DFT results

Ga4TeSe3 [P3m1], arsenic dopant on a selenium site (site 2 of 3), with 8.33% arsenic; PBE+D3(BJ) (remark: doubtful: the moment doesn't fit the electron count, so bands are partly filled on this k-mesh); M_tot per cell 0.777 Bohr magnetons; maximum local spin moment 0.061 Bohr magnetons
Li4H3O3Br [P21/m], cobalt dopant on a lithium site (site 1 of 3), with 12.5% cobalt; SCAN; M_tot per cell 2 Bohr magnetons; maximum local spin moment 1.718 Bohr magnetons
GaAl2Sb3 [P3m1], neutral antimony on the aluminum site (site 4 of 4), periodic cell with 36 atoms; DFT (PBEsol); M_tot per cell 0.058 Bohr magnetons; maximum local spin moment 0.006 Bohr magnetons
InGaN2 [Cm], cadmium dopant on a gallium site (site 1 of 3), with 16.7% cadmium; AM05 (remark: doubtful); M_tot per cell 0.000 Bohr magnetons; maximum local spin moment 0.000 Bohr magnetons